First-principles data

formula  space group  case  functional  remark  result
clean h-La2O3(0001) surface  -  ordered monolayer of the thiol C8H18S (R-SH → RS* + H*, R = octyl, H* on a surface anion)  r2SCAN+rVV10 on rev-vdW-DF2 geometries  not checked against measurements; a small difference, which magnifies errors; at one density or more, includes a rearrangement of the surface  ΔE_rxn per additional molecule for a coverage change from 2.99 to 3.74 nm⁻² (exothermic if negative) -3.3 eV; ΔE_rxn per additional molecule for a coverage change from 3.74 to 4.99 nm⁻² (exothermic if negative) -0.3 eV
SiH3SiH2SiH2 on the Si-terminated (111) surface of NiSi2 precovered with 8.7 Cl/nm²  -  simulation cell of 1.15 nm² in the surface plane  rev-vdW-DF2  this method missed its lab check on clean surfaces; the surface itself rearranges; the layer rearranges into a higher form than its reference, and a lower one may exist  formation energy w.r.t. SiH4(g) + H2(g) 0.58 eV
the reaction NH3* + O* → NH2* + OH* on Hf/N-terminated HfN(100)  -  -  RPBE//rev-vdW-DF2  a lower minimum lies just before the saddle; the top lies below the separated reactants or products  energy barrier measured from the isolated adsorbed reactants -0.33 eV
Si(110) surface with each outermost Si atom capped by one H atom  -  O atom (bonded to Ru; one of 2 alike) of intact adsorbed RuO4, surface concentration Γ = 0.80 nm⁻²  r2SCAN ΔSCF on r2SCAN+rVV10 geometries  not checked against measurements; at best metastable, as a reacted form is lower; a bond of the surface opens; less sure, as electrons probably drifted into a level that the hole pulls down  O 1s binding energy minus that of O bonded to Ru in gaseous RuO4 -4.24 eV; final-state contribution to the O 1s core-level shift relative to O bonded to Ru in gas-phase RuO4 -3.21 eV
NaCl-type SrO–BaO superlattice with (111) orientation  -  3/1 cation-layer stacking, stress-free R-3m structure, a_pc ≤ b_pc ≤ c_pc, monodomain, fixed strain, T = 0 K  r2SCAN+rVV10 with PBEsol's Born charges and ε∞  not checked against measurements  smallest eigenvalue of the static dielectric tensor 21.3; intermediate principal component of the diagonalized static dielectric tensor 22.7; static relative permittivity ε_r (maximum principal value) 22.7
amorphous In-Ga-Zn-O (In:Ga:Zn = 2:3:1)  -  O atom (bonded to 3 In and 1 Zn; 2.62 Å from the defect) at an O vacancy (charge 0; the missing O was bonded to 3 In and 1 Ga; nearest metals In at 1.7 Å, In at 2.3 Å, Ga at 2.5 Å, Ga at 2.8 Å and In at 2.8 Å)  r2SCAN  such values missed their lab check; a learned potential made the glass  C_Q(¹⁷O) -2.60 MHz; quadrupolar asymmetry parameter η_Q 0.32
gas-phase dissociative ionization e⁻ + HfI(NMe2) → HfI + NMe2⁺ (rearranged) + 2 e⁻  -  -  B2GP-PLYP-D3(BJ)//ωB97X-D3(BJ)  not checked against measurements; spin-contaminated  0 K thermochemical threshold energy 10.05 eV
Ta substituting for Cu at the (112)[1-10] symmetric tilt grain boundary in θ-CuAl2  -  solute concentration per unit boundary area: 1.21 nm⁻²  r2SCAN + Landauer transport  this method missed its lab check on pure metals' clean boundaries; may include another fault beside the boundary; a lower structure may exist; may not be converged  additional specific resistance due to the solute 0.288 fΩ m²; specific resistance (resistance × area) 0.876 fΩ m²; R̄ 46.6 %; area-normalized Landauer conductance 0.5314 ×10¹⁵ S/m²
glassy La2Si2O7  -  one Ar atom, lowest-energy interstitial site of one cell, centre 1.57 Å from the nearest pristine host atom, shortest contact with the host Ar···O 3.03 Å, static configuration  r2SCAN+rVV10  a learned potential made the glass; bonds of the glass change  argon partial charge from Bader analysis -0.02 e; maximum host-atom displacement 2.11 Å; host strain energy 0.69 eV; residual strain energy E_strain after removing the gas 0.59 eV
monoclinic zirconium(IV) oxide  -  Ge_Zr-F_i, charge 0, spin 1/2, about C1 symmetry, nucleus: O with 3 Zr at 2.04 to 2.11 Å, 4.58 Å from the atom with the most spin  HSE06  a lower, rearranged state exists  p-orbital spin population in the atom's PAW sphere 0.015 electrons
the transition state in the aqueous oxidation of the Si-Ge bond of SiH3-GeH3 (a cluster model of SiGe) by ClO⁻  -  3 further explicit waters, etchant at 1 mol/L, one-step oxidation; at this point: Si-O forms, Ge-O forms, Si-Ge breaks and O-Cl breaks  ωB97M-V/SMD//B3LYP-D4  -  Si-Ge Wiberg bond order (bond to the leaving group) 0.78; net atomic charge of the silicon centre from intrinsic atomic orbitals 0.64 e; IAO charge on the leaving Ge 0.15 e; Si-O Wiberg bond order (forming bond) 0.41
interstitial C near the polar-face SiO2/4H-SiC interfaces, model 3  -  a-SiO2/4H-SiC(000-1) C-face, interface 2, 5.0 Å into the a-SiO2, q = +2: 1 O + 1 Si neighbours, q = -2: 1 O + 2 Si neighbours  TASK  one site in one model; includes a wider rearrangement of the stack; the defect moves or rebonds away from this site; the same calculation in HSE06 missed its lab check  effective electron correlation energy, U_eff, of the defect in charge state -1 0.79 eV
cleavage of chlorine from surface-bound SiCl2I, with SiClI and Cl both staying adsorbed, on Mo5Si3(110) terminated by silicon  -  -  rev-vdW-DF2  not checked against measurements  reaction energy with each species adsorbed separately -0.85 eV
second transition state in the aqueous oxidation of the Si-C bond of Si(OSiH3)2(OH)-CH3 (a cluster model of a low-k organosilicate) by HO2⁻  -  3 further explicit waters, etchant at 1 mol/L, multistep oxidation; at this point: C-O forms, Si-C breaks, O-O breaks and H transfer  B3LYP-D4/C-PCM  -  Si–C distance to the leaving group 2.084 Å; magnitude of the imaginary frequency ν‡ 551 cm^-1
InGaZnO4  P2/m  Al on Zn's site next to interstitial O, with its cations ordered, net spin 1 μB at charge 0 and 0 μB at charge -1  HSE06 + one-dimensional multiphonon theory  one charge is never the lowest (negative U); other routes probably dominate; such values missed their lab check badly, and real capture can be far faster  σ_p (direct multiphonon, 300 K, q = -1) 2.8e-16 cm²; σ_p (direct multiphonon, 150 K, q = -1) 3.4e-16 cm²; σ_p (direct multiphonon, 450 K, q = -1) 3e-16 cm²; direct multiphonon hole capture coefficient at 300 K for the defect in charge state -1 2.3e-09 cm³/s; E_a of the hole-capture cross-section σ_p(T) around 300 K (initial charge state q = -1) 0.00 eV
reaction Al(iPr-amd)I* → AlI* + iPr-amd* on Al/Cu-terminated η2-CuAl(001) (axes b < c < a)  -  iPr-amd: N,N'-diisopropylacetamidinate  RPBE//rev-vdW-DF2  -  forward activation barrier from the adsorbed reactant 0.85 eV
Al-Sc compound Al2Sc  Fd-3m  unsupported 1.16-nm-thick nanosheet with (110) faces, made, 9 atomic layers, Al-terminated on both sides, T = 300 K, transport along [1-10]  r2SCAN  not checked against measurements  width-normalised Sharvin conductance G_Sh/W 6.34 G₀/nm; conductance per unit cross-section in the ballistic limit 0.424 ×10¹⁵ S/m²; ratio of ballistic conductance per cross-sectional area to that of the bulk 0.780; conductivity relative to bulk at the same constant relaxation time 0.699
Si3H8* → SiH3SiH2* + SiH3* step on Si-terminated C54 TiSi2(111) at a CH3CH(CH3)O pre-coverage of 4.4 nm⁻²  -  simulation cell of 1.36 nm² in the surface plane  harmonic transition-state theory on RPBE//rev-vdW-DF2  the surface itself rearranges; the layer rearranges into a lower form than its reference; an adsorbed state may be short-lived; it may split as it lands; the layer has a lower arrangement that the search missed; the saddle has no imaginary mode on a rigid slab; counts from the reactant's rearranged layer; the top may be too high, as its layer is in a higher form than the reactant's; the search may have missed a lower arrangement of the layer; the reactant is unbound in this method, so this means little  log10 k_fwd (s⁻¹) at 200 °C -32.8; log10 k_fwd (s⁻¹) at 300 °C -25.6; log10 k_fwd (s⁻¹) at 400 °C -20.6
adsorbed CF2 on a bare monoclinic WO3 (001) surface  -  molecular adsorption, coverage 0.92 nm⁻²  r2SCAN+rVV10  a self-trapped state could be lower; the gap nearly closes, so it's sensitive to the cell and method  shortest bond from adsorbate C to surface O 1.35 Å; maximum change in C–F bond length upon adsorption 0.036 Å
bare Ir(111) surface  -  band of the rock of CH3 bonded to Ga (the 2nd highest in wavenumber of 3 such; 2 modes per cell) at the reacting site after the step GaMe3 → GaMe2* + Me*, lateral cell size 1.0 nm²  rev-vdW-DF2  such values missed their lab check in r2SCAN+rVV10; the product may have lower forms  harmonic band position averaged over modes with intensities as weights 684 cm^-1
MgZnO2:Ce (space group Pmc2₁) with Ce substituting 6.25% of Mg, [Ce_Mg] = 1.3×10²¹ cm⁻³  -  non-SOC calculation, ordered alloy host at its undoped r2SCAN lattice constants, periodic neutral impurity array  TASK on r2SCAN geometries  the same calculation in HSE06 missed its lab check  calculated ΔE_g on doping (host-like band edges) -0.059 eV
amorphous SiO2 with a surface OH density of 4.1 nm⁻²  -  C atom (in C4H12NSi; bonded to 3 H and N; one of 2 alike) of the adsorbed product of the step O-H* + SiMe2(NMe2)2 → O-SiMe2(NMe2)* + HNMe2, surface concentration Γ = 0.69 nm⁻²  HSE06 ΔSCF on r2SCAN+rVV10 geometries  not checked against measurements; one small patch, and a learned potential made the glass; the surface is metastable, as it has a lower form; the product may have lower forms  C 1s BE shift referenced to C attached to 3 H and one N in BDMADMS vapor 0.22 eV
amorphous ternary oxide containing indium and zinc in a mole ratio of 1 to 3  -  O atom (neighbours Zn at 1.91 Å (which has 3 O), Zn at 1.97 Å (4 O), Zn at 2.02 Å (4 O), Zn at 2.03 Å (4 O); 2.91 Å from the defect) at an O vacancy holding one H (charge +1; as H on metal; the missing O was bonded to 1 In and 3 Zn; nearest metals Zn at 1.8 Å, Zn at 2.0 Å, In at 2.4 Å, Zn at 2.5 Å and Zn at 3.0 Å)  r2SCAN  such values missed their lab check; a learned potential made the glass  C_Q(¹⁷O) -1.88 MHz; quadrupolar asymmetry parameter η_Q 0.87
amorphous In-Ga-Zn-O (In:Ga:Zn = 10:1:1)  -  O atom (bonded to 4 In; 2.75 Å from the defect) at an O vacancy (charge 0; the missing O was bonded to 4 In; nearest metals In at 1.8 Å, In at 2.0 Å, In at 2.4 Å, In at 2.7 Å and In at 3.9 Å)  HSE06 on r2SCAN geometries  such values missed their lab check; a learned potential made the glass  C_Q(¹⁷O) 3.82 MHz